Computed values

Ag<sub>2</sub>SrO<sub>4</sub> (I4<sub>1</sub>/a), at 600 K | r2SCAN meta-GGA | median mean free path of heat carriers 34 nm | median group velocity of heat-carrying phonons 2.7 km s⁻¹ | median lifetime of the phonons responsible for heat conduction 12 ps